Simulation summary

CaMg2Rh2 [P4/mbm] by r2SCAN → plasma energy ħω_p 4.24 eV, square root of the mean-square Fermi velocity 6.36 ×10⁵ m/s, electrical resistivity times electron MFP 18.2 ×10⁻¹⁶ Ω m², ħω_p,min 3.63 eV, largest principal plasma frequency 5.24 eV, best-axis ρλ 12.9 ×10⁻¹⁶ Ω m²
tetragonal La$_5$Sb$_4$S [#87] by r2SCAN+rVV10 → plasma energy ħω_p 2.70 eV, square root of the mean-square Fermi velocity 6.01 ×10⁵ m/s, electrical resistivity times electron MFP 41.0 ×10⁻¹⁶ Ω m², ħω_p,min 2.63 eV, largest principal plasma frequency 2.82 eV, best-axis ρλ 37.6 ×10⁻¹⁶ Ω m²
monoclinic Ti$_4$Nb$_3$Mo$_4$ [#12] by r2SCAN → plasma energy ħω_p 3.91 eV, square root of the mean-square Fermi velocity 3.02 ×10⁵ m/s, electrical resistivity times electron MFP 10.6 ×10⁻¹⁶ Ω m², ħω_p,min 3.17 eV, largest principal plasma frequency 4.95 eV, best-axis ρλ 6.80 ×10⁻¹⁶ Ω m²
orthorhombic Mg$_2$CuZn [#63] by r2SCAN → plasma energy ħω_p 6.08 eV, square root of the mean-square Fermi velocity 10.1 ×10⁵ m/s, electrical resistivity times electron MFP 14.4 ×10⁻¹⁶ Ω m², ħω_p,min 5.08 eV, largest principal plasma frequency 6.84 eV, best-axis ρλ 12.1 ×10⁻¹⁶ Ω m²
tetragonal CaAg$_4$Al$_2$ [#139] by r2SCAN → plasma energy ħω_p 5.68 eV, square root of the mean-square Fermi velocity 9.10 ×10⁵ m/s, electrical resistivity times electron MFP 14.3 ×10⁻¹⁶ Ω m², ħω_p,min 5.03 eV, largest principal plasma frequency 5.97 eV, best-axis ρλ 12.8 ×10⁻¹⁶ Ω m²
orthorhombic CaMgPt$_2$Ga$_4$ [#38] by r2SCAN → plasma energy ħω_p 5.25 eV, square root of the mean-square Fermi velocity 7.67 ×10⁵ m/s, electrical resistivity times electron MFP 14.5 ×10⁻¹⁶ Ω m², ħω_p,min 4.50 eV, largest principal plasma frequency 5.98 eV, best-axis ρλ 11.3 ×10⁻¹⁶ Ω m²
tetragonal Sr$_2$Ca$_4$Bi$_3$F$_2$ [#139] by r2SCAN+rVV10 → plasma energy ħω_p 1.77 eV, square root of the mean-square Fermi velocity 2.60 ×10⁵ m/s, electrical resistivity times electron MFP 43.9 ×10⁻¹⁶ Ω m², ħω_p,min 0.71 eV, largest principal plasma frequency 2.11 eV, best-axis ρλ 31.7 ×10⁻¹⁶ Ω m²
orthorhombic ScCr$_6$Ge$_6$ [#38] by r2SCAN → plasma energy ħω_p 1.43 eV, square root of the mean-square Fermi velocity 2.14 ×10⁵ m/s, electrical resistivity times electron MFP 57.1 ×10⁻¹⁶ Ω m², ħω_p,min 0.96 eV, largest principal plasma frequency 1.93 eV, best-axis ρλ 35.0 ×10⁻¹⁶ Ω m²
tetragonal La$_2$ScRh$_3$Sb$_4$ [#115] by r2SCAN → plasma energy ħω_p 3.02 eV, square root of the mean-square Fermi velocity 4.31 ×10⁵ m/s, electrical resistivity times electron MFP 25.0 ×10⁻¹⁶ Ω m², ħω_p,min 1.46 eV, largest principal plasma frequency 3.56 eV, best-axis ρλ 18.7 ×10⁻¹⁶ Ω m²
monoclinic Sc$_4$HfZr [#15] by r2SCAN → plasma energy ħω_p 2.37 eV, square root of the mean-square Fermi velocity 2.31 ×10⁵ m/s, electrical resistivity times electron MFP 21.6 ×10⁻¹⁶ Ω m², ħω_p,min 1.77 eV, largest principal plasma frequency 2.72 eV, best-axis ρλ 17.2 ×10⁻¹⁶ Ω m²
orthorhombic La$_4$AgGeN [#63] by r2SCAN → plasma energy ħω_p 0.61 eV, square root of the mean-square Fermi velocity 2.23 ×10⁵ m/s, electrical resistivity times electron MFP 328 ×10⁻¹⁶ Ω m², ħω_p,min 0.53 eV, largest principal plasma frequency 0.73 eV, best-axis ρλ 261 ×10⁻¹⁶ Ω m²
orthorhombic CaLa$_2$Ag [#71] by r2SCAN → plasma energy ħω_p 3.19 eV, square root of the mean-square Fermi velocity 3.10 ×10⁵ m/s, electrical resistivity times electron MFP 16.7 ×10⁻¹⁶ Ω m², ħω_p,min 2.66 eV, largest principal plasma frequency 3.96 eV, best-axis ρλ 12.2 ×10⁻¹⁶ Ω m²